Simulation summary

We ran r2SCAN meta-GGA on the 193Ir nuclear gamma resonance (NGR) spectrum of Sc2IrSi2 (P4/mbm) and found that its δ(Ir) relative to metallic Ir is 0.20 mm/s.
When the 193Ir nuclear gamma resonance (NGR) spectrum of CeThIr2P2 (P-3m1) is calculated with r2SCAN meta-GGA, the δ(Ir) relative to metallic Ir is 0.64 mm/s.
We ran r2SCAN meta-GGA on the 193Ir nuclear gamma resonance (NGR) spectrum of Nb2Fe3Ir (P63/mmc) and found that its δ(Ir) relative to metallic Ir is 1.82 mm/s.
We ran r2SCAN meta-GGA on the 193Ir nuclear gamma resonance (NGR) spectrum of Ho4IrIn (F-43m) and found that its δ(Ir) relative to metallic Ir is 2.64 mm/s.
We ran r2SCAN meta-GGA on the 193Ir Mössbauer spectrum of CaIr6Al12 (R-3m) and found that its δ(Ir) relative to metallic Ir is 0.76 mm/s.
When the 193Ir nuclear gamma resonance (NGR) spectrum of SrIr3Sn2 (P6/mmm) is calculated with r2SCAN meta-GGA, the δ(Ir) relative to metallic Ir is -0.92 mm/s.
When the 193Ir Mössbauer spectrum of Sr2IrAu3Sn4 (P-4m2) is calculated with r2SCAN meta-GGA, the δ(Ir) relative to metallic Ir is -0.56 mm/s.
We ran r2SCAN meta-GGA on the 193Ir nuclear gamma resonance (NGR) spectrum of Ni5IrGe2 (Pbam) and found that its δ(Ir) relative to metallic Ir is 0.01 mm/s.
When the 193Ir Mössbauer spectrum of Cr2Ru5Ir (Amm2) is calculated with r2SCAN meta-GGA, the δ(Ir) relative to metallic Ir is 1.30 mm/s.
When the 193Ir nuclear gamma resonance (NGR) spectrum of SrIrSn2Ge (I4mm) is calculated with r2SCAN meta-GGA, the δ(Ir) relative to metallic Ir is -0.11 mm/s.
We ran r2SCAN meta-GGA on the 193Ir nuclear gamma resonance (NGR) spectrum of Mg4IrGa (I4/mcm) and found that its δ(Ir) relative to metallic Ir is 0.42 mm/s.
When the 193Ir nuclear gamma resonance (NGR) spectrum of Sc3Ir2Ag (P4/mmm) is calculated with r2SCAN meta-GGA, the δ(Ir) relative to metallic Ir is 1.33 mm/s.
When the 193Ir nuclear gamma resonance (NGR) spectrum of CaTiNbIr2 (I-4m2) is calculated with r2SCAN meta-GGA, the δ(Ir) relative to metallic Ir is 2.93 mm/s.
We ran r2SCAN meta-GGA on the 193Ir nuclear gamma resonance (NGR) spectrum of MnRh2Ir (P4/mmm) and found that its δ(Ir) relative to metallic Ir is 0.80 mm/s.
When the 193Ir nuclear gamma resonance (NGR) spectrum of CaIr2Zn3 (P6/mmm) is calculated with r2SCAN meta-GGA, the δ(Ir) relative to metallic Ir is -0.05 mm/s.
When the 193Ir nuclear gamma resonance (NGR) spectrum of Y4IrPd3 (P4/mmm) is calculated with r2SCAN meta-GGA, the δ(Ir) relative to metallic Ir is 1.67 mm/s.